Calculated properties

a regular Si atom (as a self-trapping site) near the interface of SiO2 on the polar faces of 4H-SiC (model 3) (interface 1 between 4H-SiC (Si face, (0001)) and amorphous SiO$_{2}$, 2.6 Å into the SiO$_{2}$, 4 O nearest neighbours) was studied in HSE06 hybrid DFT (remark: one site in one model; one charge is only metastable; this method missed its lab check), where its transition level above valence band of 4H-SiC (0/-1) equals 4.85 eV, its transition level below conduction band of 4H-SiC (0/-1) equals -1.72 eV, its transition level above valence band of amorphous SiO2 (0/-1) equals 7.45 eV and its transition level below conduction band of amorphous SiO2 (0/-1) equals 0.02 eV.